DFT results

compound  case  theory  remark  ¹⁷O quadrupolar coupling constant C_Q [MHz]  asymmetry η$_Q$ of the quadrupole coupling tensor
amorphous InGaZnO$_4$ with a low mass density of 4.75 g cm⁻³  O atom (bonded to 2 In and 1 Zn at 1.83 to 2.20 Å), non-defective cell, melt-quench realization 8  r²SCAN  such values missed their lab check; a learned potential made the glass  4.09  0.08